Calculated properties

triclinic GaIn3Se4 (P1), In_Ga⁰ defect (site 1 of 2), pure-element reservoirs, 32-atom supercell
functional: LDA
remark: doubtful: it includes the strain energy of another functional's geometry
formation energy E_f: 0.0 eV

orthorhombic WTaSe4 (Pmma), v_W⁰ defect, periodic cell with 24 atoms
functional: optB88-vdW
remark: doubtful: the cells may differ in a second way, such as a distortion that only some of them made, so their differences needn't come from the stated change
density of states N(E) averaged over approximately EF ± 0.4 eV: 0.413 states/eV per atom

tetragonal Pt2SSe (P-4m2), v_S⁰ defect, periodic cell with 32 atoms
functional: r2SCAN
calculated max. energy gap near EF: 0.650 eV
calculated energy gap between occupied and unoccupied states: 0.650 eV

rhombohedral Al3Ga3InP7 (R3m), v_Al⁰ defect (site 2 of 3), periodic cell with 42 atoms
functional: PBEsol
remark: doubtful: it relaxed to a cell whose proportions differ from the given one's by over 8%
net spin magnetization integrated over the cell: 1.375 μ_B
largest on-site spin moment: 0.192 μ_B

akimotoite (MgSiO3) (R-3), Re substituting for Mg, 1 in 14
functional: AK13
net spin magnetization integrated over the cell: 0.996 μ_B

Hf5S8Se2 (P3m1), neutral Se vacancy (site 2 of 2), 45-atom cell
functional: r²SCAN+D3(BJ)
mean outward NN displacement Δr around the defect: 0.339 angstrom
greatest distance moved by any host atom: 0.359 angstrom

Cu3SbTe4 (I-42m), Ag substituting for Cu (site 2 of 2), 1 in 12
functional: PBEsol
density of states N(E) averaged over approximately EF ± 0.4 eV: 0.410 states/eV per atom

tetragonal AgHf(001) surface (P4/nmm), 13.1 Å thick film
functional: rev-vdW-DF2
surface energy γ: 2.9 J/m^2

triclinic Cu2AuAgPt3 (P1)
functional: HISS
density of states N(E) averaged over approximately EF ± 0.4 eV: 0.320 states/eV per atom

Cd3HgS2Te2 (R3m), Bi substituting for Te (next to 1 Cd and 3 Hg), 1 in 8
functional: r2SCAN
substitution energy: 1.3 eV

monoclinic Sn2TaHf2Se10 (C2/m)
functional: rVV10
remark: without LO-TO splitting
top zone-centre optical mode: 210 cm⁻¹

hexagonal TiGe2 (P6_222)
functional: GAM
remark: doubtful: it includes the strain energy of another functional's geometry
E_form: -0.5 eV per atom